Calculated properties

Within r²SCAN, tetragonal ZrRhPt6 in P4/mmm is found to have an ε_2^inter(3 eV) of 18 and an ε_2^inter(5 eV) of 8.0.
Within r²SCAN, hexagonal YPd3Zn2 in P6/mmm is found to have a ħω_p (intraband, unscreened) of 4.98 eV, a lowest bare plasma energy over all polarisations of 3.67 eV, a ħω of the lowest plasmon of 7.82 eV, a plasmonic quality factor −ε_1/ε_2 at 633 nm of 0.28, a solar absorptivity of the opaque material of 34 % and a T_vis of a 10 nm film of 26 %.
hexagonal Ca6RuGa2 in P-62m was studied in r²SCAN, where its average Bader volume per Ca atom equals 17.1 Å³, its average Bader volume per Ru atom equals 49.4 Å³ and its average Bader volume per Ga atom equals 49.7 Å³.
KIn2CrCl6 in P21/c was studied in r2SCAN+U+rVV10, where its V/N equals 27.2 Å^3/atom.
monoclinic Cs2Ga2As2O in C2/m was studied in r2SCAN+SOC, where its spin splitting ΔE_VB equals 0.00 meV, its k-linear spin-splitting coefficient of the valence band equals 0.00 eV Å, its energy separation of the spin-split conduction bands equals 0.00 meV and its conduction-band spin-splitting constant α equals 0.00 eV Å.
tetragonal ordered BeGe0.5Si0.5N2 in I-4 was studied in r²SCAN, where its mean Bader charge on beryllium atoms equals 1.73 e, its mean Bader charge on germanium atoms equals 2.07 e, its mean Bader charge on silicon atoms equals 3.16 e and its mean Bader charge on nitrogen atoms equals -2.17 e.
orthorhombic La3Zn4Al4 in Immm was studied in r²SCAN, where its volume dependence of the magnetic moment, ∂ln m/∂ln V equals 0.23 and its inverse volume compressibility equals 68.1 GPa.
tetragonal Ti2RuRh9 in P4/mmm was studied in r²SCAN, where its ρλ product along the least favorable axis equals 16.4 ×10⁻¹⁶ Ω m².